Calculated properties

Crystal & Space group & Functional & Energy relative to the composition-weighted average of LiNbO$_3$ and NaNbO$_3$ in their R3c forms [meV atom⁻¹] \\
\hline
rhombohedral Nb$_4$LiNa$_3$O$_{12}$ & R3 & PBEsol & 12.16 \\
NaLi3Nb4O12 & R3 & PBEsol & 14.06 \\